Calculated properties

Li2SnN2 (P-3m1), +2.25% shear strain between [0001] and [1-100] by r²SCAN+rVV10 => lowest ω_opt(Γ) (< 0 if imaginary) 259.8 cm⁻¹